crystal; symmetry; system; method; result
TaW3Ni2; Fmm2; -; HSE06; average DOS within approximately ±0.2 eV of the Fermi level 0.553 states/eV per atom
Ca3N3P; #123; on the lattice of Ca3BN3; HSEsol; average DOS within approximately ±0.2 eV of the Fermi level 0.256 states/eV per atom
PtIrSi; P4/nmm; on the lattice of PtNiSi; optB86b-vdW; average DOS within approximately ±0.2 eV of the Fermi level 0.430 states/eV per atom
S4Ta; #124; -; HLE17; average DOS within approximately ±0.2 eV of the Fermi level 0.230 states/eV per atom
GaIn2Zr; #123; -; HSE06; "average DOS within approximately ±0.2 eV of the Fermi level 0.334 states/eV per atom; average Fermi velocity 7.186 10⁵ m/s"
Sc2SiTe; #166; -1% biaxial strain in the (10-10) plane; TPSS; "average DOS within approximately ±0.2 eV of the Fermi level 0.196 states/eV per atom; average Fermi velocity 5.710 10⁵ m/s"
PtVTe3S; P3m1; -; LDA; "average DOS within approximately ±0.2 eV of the Fermi level 0.626 states/eV per atom; spin polarization ratio near the Fermi energy 57.99 %; largest single-site spin moment (m_max) 1.610 Bohr magnetons"
BIr2LaZn2; #123; -; WC; average DOS within approximately ±0.2 eV of the Fermi level 0.238 states/eV per atom
Co5Pd; #164; at 15 GPa; LDA; "average DOS within approximately ±0.2 eV of the Fermi level 1.115 states/eV per atom; spin polarization ratio near the Fermi energy -65.26 %; largest single-site spin moment (m_max) 1.648 Bohr magnetons"
YZrPt; P4/nmm; -; PBEsol; "average DOS within approximately ±0.2 eV of the Fermi level 0.926 states/eV per atom; Hill shear modulus 30.79 GPa; Hill-averaged Young's modulus 83.78 GPa; elastic stiffness c11 143.4 GPa; elastic stiffness c12 59.01 GPa; elastic stiffness c13 85.40 GPa"
Hf2Zr2CN3; Pmm2; on the lattice of Hf2Ti2CN3; HSE06; average DOS within approximately ±0.2 eV of the Fermi level 0.225 states/eV per atom
Zr2PdNi3Al2; P3m1; -; r2SCAN; average DOS within approximately ±0.2 eV of the Fermi level 0.635 states/eV per atom